When a P4mm PbZr₀.₅Ti₀.₅O₃(001) ferroelectric capacitor with LaO-terminated LaNiO₃(001) top and bottom electrodes in short circuit (t = 17 cation planes, (Zr,Ti)O₂ at both ends, ordered alloy, cubic perovskite LaNiO₃ electrode adopting the film lattice, abrupt interfaces, monodomain) is calculated with r²SCAN+rVV10 (remark: not checked against measurements; the electrode is strained by up to 5.1%; sensitive to spin; carriers spilled into the film in r2SCAN+rVV10, so barriers and fields reflect a pinned band edge, not the interface), the mid-film electric displacement is 65.8 μC cm⁻².